Simulation summary

r2SCAN run on In7NdRh2 [No. 139] (remark: 4f levels left out) finished: computed E_gap = 0.00 eV